B27-TiB was studied in GGA-PBEsol (remark: not checked against measurements), where its squared Drude plasma frequency (ħω_p)² along a equals 10.9 eV², its square of the intraband plasma energy along the b axis equals 33.4 eV² and its square of the intraband plasma energy along the c axis equals 13.0 eV².
Within harmonic transition-state theory on rev-vdW-DF2, the reaction Al(C2H5)Cl* → Al(C2H5)* + Cl* on Al/Ni-terminated NiAl(110) (remark: this method missed its lab check on barriers; no saddle was found on the path) is found to have a log10 k_fwd (s⁻¹) at 200 °C of 8.6, a log10 k_fwd (s⁻¹) at 300 °C of 9.5 and a log10 k_fwd (s⁻¹) at 400 °C of 10.1.
Within r²SCAN+rVV10//rev-vdW-DF2, CH₃CH₂CH₂CH on the Si-terminated (111) surface of CoSi₂ (remark: the same calculation in rev-vdW-DF2 missed its lab check) is found to have a ΔEf [CH₄(g)/H₂(g) reference] of 2.69 eV.
HF-mediated Zr–O bond scission in the ZrO₂ model cluster Zr(OH)₂F-OZr(OH)₃ in water (with 3 more explicit water molecules and 1 mol dm⁻³ etchant, entering group attaches to the metal first, not the most favourable route found) was studied in PBE0-D3(BJ)/SMD//B3LYP-D4 (remark: this method missed its lab check; the metal has fewer neighbors than in many solids, so may react far more easily than its film; the metal may hold too few waters; ωB97M-V's barriers on metals are below measured ones; forms with a further bridge, which can be much lower, were left out), where its overall free-energy barrier ΔG‡ (25 °C, largest climb from the reactants or any earlier minimum) equals 45.7 kJ/mol.
Within r²SCAN+rVV10, rutile TiO2 with 2 Al for Ti and 1 O vacancy in 16 formula units (lowest arrangement found, (101) film at -1% biaxial strain, space group P1, the ideal rutile cell's axes) (remark: not checked against measurements; the rutile cell can't hold a distortion that may lower it; for one orientation of the dopants) is found to have an a-axis lattice constant of 4.544 Å, a lattice constant b of 4.523 Å, a c-axis length of 2.948 Å, a volume per f.u. of 30.29 Å^3 and a maximum absolute deviation of the lattice angles α, β, γ from 90° of 1.1 °.
The ligand transfer O* + COCl2 → O-COCl* + Cl*, which hands Cl to a top Hf atom (originally bonded to 5 O) on bare amorphous HfO2 (1.19 nm² cell) was studied in r²SCAN+rVV10 (remark: one patch of a glass that a learned potential made), where its r(Cl–Hf) for the newly formed bond, product equals 2.38 Å and its r(C–O) for the newly formed bond, product equals 1.29 Å.
Al [#225] (compressed along the [111] axis, cell otherwise free to relax) was studied in r²SCAN, where its lowest phonon frequency at 8% compressive strain (small-supercell wavevectors, translational modes excluded, negative if imaginary) equals 3.33 THz and its lowest phonon frequency at 12% compressive strain (small-supercell wavevectors, translational modes excluded, negative if imaginary) equals 1.75 THz.
Within r²SCAN-D4//PBE0-D3(BJ), the gas-phase reaction SiH2(NMe2)2 + NH3 → SiH2(NH2)(NMe2) + HNMe2 (remark: not checked against measurements; the barrier from the reactants' complex may be much higher) is found to have a ΔH^‡ at 298 K for one step, referenced to isolated reactants of 90.6 kJ/mol.
Within harmonic transition-state theory on rev-vdW-DF2, the reaction TaI* → Ta* + I* on N-terminated ε-TaN(10-11) (remark: this method missed its lab check on barriers) is found to have a log10 k_fwd (s⁻¹) at 200 °C of 8.7, a log10 k_fwd (s⁻¹) at 300 °C of 9.4, a log10 k_fwd (s⁻¹) at 400 °C of 9.8 and a log₁₀(k_−1/s⁻¹), reverse step, per site with θ = 1 for each reacting adsorbate, T = 300 °C of 11.5.
An In atom (neighbours O at 2.16, 2.18, 2.18, 2.25, 2.26 and 2.31 Å; nearest metal Zn at 3.03 Å; 4.94 Å from the defect) at an O vacancy (charge +1; the missing O was bonded to 1 In and 3 Zn; nearest metals Zn at 1.9 Å, In at 1.9 Å, Zn at 2.3 Å, Zn at 2.5 Å and Zn at 3.5 Å) in amorphous In-Ga-Zn oxide (In:Ga:Zn = 1:1:2) was studied in HSE06 on r²SCAN geometries (remark: a learned potential made the glass; this form is never the stable one in HSE06), where its local s spin magnetization inside the PAW sphere equals 0.001 electrons, its l = 1 projected spin population in the atom's PAW augmentation sphere equals 0.001 electrons and its d-projected spin population within the atomic PAW sphere equals 0.000 electrons.
the aqueous cleavage of the Si-O bond of Si(CH3)-O at a corner of the cage Si4O6, whose other corners bear H (a cluster model of a low-k organosilicate) by F⁻ (associative attack at 1 molar etchant, with 3 more water molecules included explicitly) was studied in ωB97M-V/C-PCM//B3LYP-D4 (remark: this method missed its lab check), where its Gibbs free energy of association of the separated reactants into the reactant complex at 25 °C equals 43.6 kJ/mol, its Gibbs energy of activation Δ‡G for TS1 measured from the isolated reactants (formation of the Si-F bond, 25 °C) equals 47.3 kJ/mol, its ΔG(INT) vs. separated reactants (adduct, 25 °C) equals 24.9 kJ/mol, its ΔG(isolated reactants → transition state 2) for cleavage of the Si–O bond at 25 °C equals 32.4 kJ/mol and its Gibbs energy ΔG of the post-reactive complex relative to the reactants at infinite separation (25 °C) equals -32.7 kJ/mol.
a shorted capacitor of tetragonal (P4mm) BaTiO3 (001) between Cr(001) electrodes (17 cation planes thick, ending in BaO, bcc Cr strained to fit the film, abrupt single-domain model) was studied in r²SCAN+rVV10 (remark: not checked against measurements), where its minimum in-plane principal strain applied to the electrode to match the film (positive for tension) equals -0.6 % and its algebraically larger principal strain of the electrode made commensurate with the film (compression negative) equals -0.6 %.
Within LDA, an antiparallel bilayer of SnSe2 on ZrSe2 in AbC CbA stacking (sites lettered from the bottom, anions in capitals, strained to a common lattice) (remark: not checked against measurements) is found to have a stacking energy ΔE_stack relative to the AbC AcB registry of 82.56 meV per unit cell, a vertical separation between the closest atomic planes of neighboring layers of 3.492 Å and an out-of-plane potential difference (top minus bottom, in vacuum) of 114.2 mV.
Within HSE06 on r²SCAN+rVV10 geometries, P21/c monoclinic ZrO₂ with cation-site Gd (3.12%) and anion-site F (1.56%) (0 GPa, Zr₃₁GdO₆₃F quasirandom supercell, single configuration) (remark: not checked against measurements; 4f levels left out) is found to have a highest occupied level relative to that of the polar Pca2_1 phase, aligned at the anions of -0.01 eV and an E_CBM − E_CBM(polar Pca21 phase), aligned at the anions of -0.28 eV.
A Zn atom (bonded to 5 O; 3.85 Å from the defect) at an O vacancy holding one H (charge +1; as H on metal; the missing O was bonded to 1 In and 2 Ga; nearest metals Ga at 1.8 Å, In at 2.1 Å, Ga at 2.8 Å, Ga at 3.2 Å and Ga at 3.2 Å) in amorphous In-Ga-Zn oxide (In:Ga:Zn = 1:3:2) was studied in LAK on r²SCAN geometries (remark: such values missed their lab check; a learned potential made the glass), where its C_Q (e²qQ/h) of ⁶⁷Zn equals 16.1 MHz.
A Zn atom (neighbours O at 1.96, 2.01 and 2.06 Å; H at 1.65 Å; nearest metal Zn at 2.91 Å; 1.65 Å from the defect) at interstitial H (charge -1; as H on metal; nearest metals Zn at 1.6 Å, Zn at 1.9 Å, Zn at 2.6 Å, Zn at 2.8 Å and Zn at 2.9 Å) in a-InGaZnO (In:Ga:Zn = 1:1:4) was studied in r²SCAN ΔSCF (remark: not checked against measurements; a learned potential made the glass; usually not the lowest form at this charge; includes a lasting rearrangement of the glass; without the cell's charged background, about 0.2 eV higher per unit of positive charge), where its Zn 2p XPS binding energy shift vs. the mean over Zn atoms in the defect-free film equals 0.26 eV.
Within ωB97M-V/SMD//B3LYP-D4, the first intermediate in the aqueous oxidation of the Ge-H bond of GeF3-H by HO2⁻ (3 further explicit waters, etchant at 1 mol/L, multistep oxidation; at this point: adduct) is found to have a Wiberg bond order between the central Ge and the leaving H of 0.87, a q_IAO(central Ge) of 1.61 e, an IAO charge q(H) of the leaving atom of -0.10 e and a Wiberg bond order (WBO) of the new germanium–oxygen bond of 0.41.
monoclinic (P21/c) HfO2 with La on 3.12% of the cation sites and Ta on 3.12% of the cation sites (stress-free, one quasi-random Hf30LaTaO64 cell) was studied in r²SCAN+rVV10, where its β angle equals 99.0 ° and its V/N_cation equals 34.50 Å^3.
The reaction N-H* + HBpin → N-B(pin)* + H2 (HBpin = pinacolborane) on amorphous Si₃N₄ film surface with NH₂ and NH site densities of 4.3 and 4.3 nm⁻², respectively (lateral cell area: 1.16 nm²) was studied in r²SCAN+rVV10 (remark: this method missed its lab check on barriers; its edge-sharing tetrahedra may be unusually reactive; one patch of a glass that a learned potential made; the slab has a lower form), where its reaction barrier from the adsorbed state equals 0.99 eV and its TS energy relative to separated reactants equals 0.06 eV.
The reaction butanal → butanal* (bound by its C and its O) on amorphous Al2O3 with 7.2 OH per nm² (1.11 nm² cell) was studied in HSE06-D3(BJ)//r²SCAN+rVV10 (remark: r2SCAN+rVV10 missed its lab check on barriers; includes a surface proton's move; one patch of a glass that a learned potential made; the slab has a lower form), where its reaction barrier from the adsorbed state equals 0.58 eV.
The reaction P-O + H2 → P-H + H-O of one molecule with one P-O bond in phosphosilicate glass (PSG) with P:Si = 1:8 (Si₃₂P₄O₇₄ model) (one 1.59 Å bond taken as typical, in a 133° P–O–P linkage with 4 O on the attacked P and 2 P on the leaving-group O, once the product has formed) was studied in r²SCAN+rVV10 (remark: the glass is a bond-switching model), where its P(attacked)–O(leaving) distance equals 3.02 Å, its P–H attack distance (target atom to the attacking atom of the molecule) equals 1.39 Å, its distance between the molecule's attacking and transferred hydrogen atoms equals 2.45 Å and its O(leaving)–H(transferred) distance equals 1.02 Å.
Within r²SCAN+rVV10//rev-vdW-DF2, the reaction Ru(acac)2(CO)* → Ru(acac)(CO)* + acac* on Ru(10-15) (acac: acetylacetonate) (remark: this method puts whole depositions too far uphill) is found to have a reaction energy E_rxn, non-interacting separate adsorbates of -0.96 eV.
Within ωB97M-V//ωB97X-D3(BJ), the gas-phase dissociative electron attachment e⁻ + MoCp → Mo⁻ + Cp (remark: not checked against measurements) is found to have a 0 K thermochemical limit for the reaction of 1.76 eV.
the gas-phase ion-pair formation e⁻ + ZrCl3(NHtBu) → ZrCl2(NHtBu)⁺ (rearranged) + Cl⁻ + e⁻ was studied in B2GP-PLYP-D3(BJ)//ωB97X-D3(BJ) (remark: not checked against measurements), where its 0 K thermochemical limit for the reaction equals 8.10 eV.